monoclinic LaY2Cu2Al7 intermetallic [C2/m], neutral La-on-Cu antisite defect (La_{Cu}), 36-atom supercell, referenced to the pure elements
functional: HSE06
remark: doubtful: it includes the strain energy of another functional's geometry
E_form: 3.4 eV

triclinic Ti2Fe2Co7Au intermetallic [P1], middle pair
functional: PET-OMat-S (machine-learned potential)
energy change ΔE on forming the pair from isolated defects: -0.320 eV

(010)-oriented monoclinic potassium manganese fluoride KMnF4 surface [P2_1/c], 3.8-Å-thick slab
functional: PBEsol
valence band maximum below the vacuum level: 6.2 eV

tetragonal tungsten titanium oxide WTiO4 [I-4m2], N-on-O substitution (N_{O}) (next to 2 Ti and 1 W), with 25% nitrogen
functional: LDA
electronic density of states near the Fermi level (within about 0.4 eV): 0.464 states/eV per atom